interstitial F at the asymmetric 52.2° grain boundary (3 -4 0)/(2 -11 10) (Σ75) in bcc Mo, site ranked 3 of 129 from the most stable by a learned potential, 0.67 solute atoms per nm² / r2SCAN (remark: not checked against measurements) / segregation energy from its most stable site in bulk Mo (negative if bound): -2.94 eV